Simulation summary

| crystal | space group | functional | formation energy per atom [eV atom⁻¹] |
|---|---|---|---|
| CO$_2$ | R$\bar{3}$c | r2SCAN+rVV10 | -1.37 |
| C$_{18}$H$_{12}$CrN$_3$O$_2$ | P$\bar{1}$ | r2SCAN+rVV10 | -0.12 |
| CaRh3Si7 | R-3c | r2SCAN | -0.62 |
| CuC$_4$N$_2$H$_4$Cl$_2$ | C2/m | r2SCAN+rVV10 | -0.21 |
| Y$_3$Rh$_2$ | P$\bar{3}$m1 | r2SCAN | -0.72 |
| V$_4$MoMn$_3$ | P4/mmm | r2SCAN | -0.18 |
| ZrCd | P4/nmm | r2SCAN | -0.14 |
| NaAlGe$_2$O$_6$ | C2/c | r2SCAN | -2.23 |